DFT results

clean Al(111), C atom (in C8H10O2Ru; bonded to 2 H, C and Ru; one of 2 alike) of the adsorbed product of the step Ru(dmbd)(CO)3 → Ru(dmbd)(CO)2* + CO* (dmbd = 2,3-dimethylbutadiene), adsorbed at an areal density of 0.91/nm² by RPBE ΔSCF on r2SCAN+rVV10 geometries (remark: its lab check passed, but had no case like this; the product may have lower forms) => core-level C 1s binding energy (from the Fermi level, calibrated to one measured line) 284.20 eV
am-SiO$_2$ with a surface OH concentration of 4.1 per nm², C atom (in C12H34N4Zr; bonded to 3 H and N; one of 4 alike) of reacted Zr(NEtMe)4 (turned into C12H34N4Zr (with H2 from the slab, on O)), adsorbed at an areal density of 0.69/nm² by HSE06 ΔSCF on r2SCAN+rVV10 geometries (remark: its lab check passed, but had no case like this; one small patch, and a learned potential made the glass; the surface is metastable, as it has a lower form; other products may be lower) => core-level C 1s binding energy (from the vacuum level of the adsorbate-free surface, calibrated to one measured line) 291.54 eV
clean Mo(110), C atom (in C5H15N2Si; bonded to 3 H and Si) of reacted SiMe2(NMe2)2 (split into C5H15N2Si (on Mo) and CH3 (on Mo)), adsorbed at an areal density of 0.89/nm² by r2SCAN ΔSCF on r2SCAN+rVV10 geometries (remark: its lab check passed, but had no case like this; other products may be lower) => core-level C 1s binding energy (from the Fermi level, calibrated to one measured line) 284.00 eV
Ru(0001)-(1×1)-H with H in all fcc hollows, C atom (in C11H24N3Zr, which has no bond to the surface; bonded to 3 H and N; C-N 1.44 Å) of reacted ZrCp(NMe2)3 (turned into C11H24N3Zr (with H from the slab, with no bond to the surface)), adsorbed at an areal density of 0.99/nm² by PBEsol ΔSCF on r2SCAN+rVV10 geometries (remark: its lab check passed, but had no case like this; other products may be lower; the hole is probably overscreened in this small cell; a charge-transfer final state, so the main line may lie higher) => core-level C 1s binding energy (from the Fermi level, calibrated to one measured line) 286.28 eV
hydroxylated monoclinic HfO$_2$($\bar{1}$11) surface (2.3 terminal OH/nm², 2.3 bridging OH/nm²), C atom (bonded to H, N and C) of intact adsorbed pyrrole, adsorbed at an areal density of 0.76/nm² by PBEsol ΔSCF on r2SCAN+rVV10 geometries (remark: its lab check passed, but had no case like this) => core-level C 1s binding energy (from the vacuum level of the adsorbate-free surface, calibrated to one measured line) 290.32 eV
RuAl(110) (clean surface), C atom (in CO; bonded to O, and to 2 Ru of the surface) of reacted W(CO)6 (split into C4O4W (on Al and Ru) and 2 × CO (on Ru)), adsorbed at an areal density of 1.00/nm² by r2SCAN ΔSCF on r2SCAN+rVV10 geometries (remark: its lab check passed, but had no case like this; other products may be lower) => core-level C 1s binding energy (from the Fermi level, calibrated to one measured line) 285.72 eV
am-Al$_2$O$_3$ with a surface OH concentration of 7.2 per nm², C atom (in CHO2; bonded to H and 2 O) of reacted HCOOH (split into CHO2 (on Al) and H (on O)), adsorbed at an areal density of 0.90/nm² by HSE06 ΔSCF on r2SCAN+rVV10 geometries (remark: one small patch, and a learned potential made the glass; the surface is metastable, as it has a lower form; other products may be lower; less sure, as electrons probably drifted into a level that the hole pulls down) => core-level C 1s binding energy (from the vacuum level of the adsorbate-free surface, calibrated to one measured line) 294.50 eV
Si(100)-(2×1), with one H on each dimer atom, C atom (in C8H11O2Si; bonded to H and 2 C; one of 5 alike) of the adsorbed product of the step Si-H* + SiPh(OMe)3 → Si-SiPh(OMe)2* + MeOH, coverage 0.85 per nm² by HSE06 ΔSCF on r2SCAN+rVV10 geometries (remark: its lab check passed, but had no case like this; the product may have lower forms; less sure, as electrons probably drifted into a level that the hole pulls down) => core-level C 1s binding energy (from the vacuum level of the adsorbate-free surface, calibrated to one measured line) 289.32 eV
MgO(100) (clean surface), C atom (bonded to 3 H and N; one of 8 alike) of intact adsorbed Hf(NMe2)4, adsorbed at an areal density of 0.71/nm² by PBEsol ΔSCF on r2SCAN+rVV10 geometries (remark: its lab check passed, but had no case like this) => core-level C 1s binding energy (from the vacuum level of the adsorbate-free surface, calibrated to one measured line) 289.97 eV
clean W(110), C atom (bonded to 3 C and Ru; one of 3 alike) of intact adsorbed (2,4-dimethylpentadienyl)(ethylcyclopentadienyl)ruthenium, adsorbed at an areal density of 0.88/nm² by r2SCAN ΔSCF on r2SCAN+rVV10 geometries (remark: its lab check passed, but had no case like this; partly dissociated, with a bond stretched by over 18%) => core-level C 1s binding energy (from the Fermi level, calibrated to one measured line) 284.95 eV
clean Ir(111), C atom (in C9H15Pt; bonded to 3 H and Pt; C-Pt 2.04 Å; one of 2 alike) of the adsorbed product of the step Pt(MeCp)Me3 → C9H15Pt* + H* (Pt(MeCp)Me3 dissociates at a C-H bond of the ring's methyl), adsorbed at an areal density of 0.98/nm² by RPBE ΔSCF on r2SCAN+rVV10 geometries (remark: its lab check passed, but had no case like this; the product may have lower forms; a charge-transfer final state, so the main line may lie higher) => core-level C 1s binding energy (from the Fermi level, calibrated to one measured line) 284.19 eV
CoSi$_2$(111) without adsorbates, its outer trilayer consisting of one Co plane between two Si planes, C atom (bonded to H and 2 C, and to Si of the surface) of intact adsorbed acetylacetone (enol), adsorbed at an areal density of 0.91/nm² by r2SCAN ΔSCF on r2SCAN+rVV10 geometries (remark: its lab check passed, but had no case like this) => core-level C 1s binding energy (from the Fermi level, calibrated to one measured line) 284.45 eV
H–Ge(100)(2×1) with one Ge–H bond per dimer atom, C atom (in C2H6N; bonded to 3 H and N; one of 2 alike) of the adsorbed product of the step Ge-H* + SiMe3(NMe2) → Ge-NMe2* + SiHMe3, adsorbed at an areal density of 0.78/nm² by HSE06 ΔSCF on r2SCAN+rVV10 geometries (remark: the product may have lower forms) => core-level C 1s binding energy (from the vacuum level of the adsorbate-free surface, calibrated to one measured line) 289.92 eV